Computed values

## Nb2CoCuSn2 (space group P3m1)
DFT (r2SCAN) results
D(E) averaged from about 0.2 eV below to about 0.2 eV above E$_{F}$: 0.703 states/eV per atom

## Ga2Ge2Te5 (space group P-3m1)
DFT-LDA results
D(E) averaged from about 0.2 eV below to about 0.2 eV above E$_{F}$: 0.437 states/eV per atom

## WHfS2Se2 (space group P3m1)
SCAN results
D(E) averaged from about 0.2 eV below to about 0.2 eV above E$_{F}$: 0.146 states/eV per atom

## ThIrZn (space group P-62m)
DFT (r2SCAN) results
D(E) averaged from about 0.2 eV below to about 0.2 eV above E$_{F}$: 0.635 states/eV per atom

## SnGe5C2 (space group P3m1)
rev-vdW-DF2 results
D(E) averaged from about 0.2 eV below to about 0.2 eV above E$_{F}$: 0.389 states/eV per atom

## AlMn$_{2}$Sb (space group P2$_{1}$, #4), uniaxial [001] strain of -1%
DFT (PBE) results
D(E) averaged from about 0.2 eV below to about 0.2 eV above E$_{F}$: 0.510 states/eV per atom
spin polarization near the Fermi level: -43.87 %
maximum spin magnetic moment on a single atom: 2.355 Bohr magnetons
ΔE vs. the undeformed cell: 0.716 meV per atom
uniaxial stress σ (positive in tension): -1.559 GPa

## MgSnSeTe (space group P-6m2), at 1 GPa
DFT-LDA results
D(E) averaged from about 0.2 eV below to about 0.2 eV above E$_{F}$: 0.523 states/eV per atom

## GeSiCSn (space group P3m1, #156), pressurized to 3 GPa
DFT-LDA results
D(E) averaged from about 0.2 eV below to about 0.2 eV above E$_{F}$: 0.180 states/eV per atom

## TaNb$_{2}$TiC$_{4}$ (space group P2/m, #10), uniaxial [100] strain of +4.5%
DFT (r2SCAN) results
D(E) averaged from about 0.2 eV below to about 0.2 eV above E$_{F}$: 0.339 states/eV per atom
ΔE vs. the undeformed cell: 32.13 meV per atom
uniaxial stress σ (positive in tension): 20.68 GPa

## Zr$_{2}$CS MAX phase
optB86b-vdW results
D(E) averaged from about 0.2 eV below to about 0.2 eV above E$_{F}$: 0.196 states/eV per atom

## CrNb$_{4}$N$_{5}$ (space group I4/mmm, #139)
DFT (r2SCAN) results
remark: not the ground state
D(E) averaged from about 0.2 eV below to about 0.2 eV above E$_{F}$: 0.386 states/eV per atom
spin polarization near the Fermi level: 7.63 %
maximum spin magnetic moment on a single atom: 2.488 Bohr magnetons

## TaPb$_{2}$RuO$_{6}$ (space group Fm-3m, #225)
DFT (r2SCAN) results
D(E) averaged from about 0.2 eV below to about 0.2 eV above E$_{F}$: 0.309 states/eV per atom
spin polarization near the Fermi level: -99.78 %
maximum spin magnetic moment on a single atom: 0.802 Bohr magnetons

## TiSnC$_{2}$ (space group R-3m, #166)
DFT (PBE) results
D(E) averaged from about 0.2 eV below to about 0.2 eV above E$_{F}$: 0.234 states/eV per atom
⟨v$_{F}$⟩: 5.174 10⁵ m/s

## WVN$_{2}$ (space group Pmm2, #25), uniaxial [001] strain of -2.4%
DFT (r2SCAN) results
D(E) averaged from about 0.2 eV below to about 0.2 eV above E$_{F}$: 0.458 states/eV per atom
⟨v$_{F}$⟩: 4.132 10⁵ m/s
ΔE vs. the undeformed cell: 10.84 meV per atom
uniaxial stress σ (positive in tension): -15.40 GPa

## Ca$_{2}$Ge (space group P6$_{3}$/mmc, #194)
DFT-LDA results
D(E) averaged from about 0.2 eV below to about 0.2 eV above E$_{F}$: 0.093 states/eV per atom

## MnVHf (space group Imma, #74), uniaxial [001] strain of -1%
LAK results
D(E) averaged from about 0.2 eV below to about 0.2 eV above E$_{F}$: 0.526 states/eV per atom

## hcp Ru, (0001) biaxial strain, ε$_{∥}$ = +2%, ε$_{⊥}$ = 0
DFT (PBEsol) results
D(E) averaged from about 0.2 eV below to about 0.2 eV above E$_{F}$: 0.834 states/eV per atom
⟨v$_{F}$⟩: 6.288 10⁵ m/s
ΔE vs. the undeformed cell: 25.08 meV per atom
mean in-plane stress σ$_{∥}$ (positive = tensile): 14.66 GPa

## Co$_{2}$FeSi$_{6}$ (space group P-3m1, #164)
DFT (r2SCAN) results
D(E) averaged from about 0.2 eV below to about 0.2 eV above E$_{F}$: 0.484 states/eV per atom

## SnGe$_{5}$ (space group Imm2, #44)
DFT (PBE) results
D(E) averaged from about 0.2 eV below to about 0.2 eV above E$_{F}$: 0.030 states/eV per atom

## rock-salt SnP
DFT-LDA results
D(E) averaged from about 0.2 eV below to about 0.2 eV above E$_{F}$: 0.322 states/eV per atom
⟨v$_{F}$⟩: 13.97 10⁵ m/s

## hexagonal NiSe, (0001) biaxial strain, ε = +2%
DFT (PBEsol) results
D(E) averaged from about 0.2 eV below to about 0.2 eV above E$_{F}$: 0.691 states/eV per atom
ΔE vs. the undeformed cell: 7.620 meV per atom
mean in-plane stress σ$_{∥}$ (positive = tensile): 4.127 GPa

## AgGaOS (space group R3m)
revTPSS results
D(E) averaged from about 0.2 eV below to about 0.2 eV above E$_{F}$: 0.112 states/eV per atom

## LaZn2 (space group P6/mmm), at 2 GPa
DFT (PBEsol) results
D(E) averaged from about 0.2 eV below to about 0.2 eV above E$_{F}$: 0.754 states/eV per atom
⟨v$_{F}$⟩: 4.371 10⁵ m/s

## GePb$_{7}$ (space group P-43m, #215)
PW91 results
D(E) averaged from about 0.2 eV below to about 0.2 eV above E$_{F}$: 0.284 states/eV per atom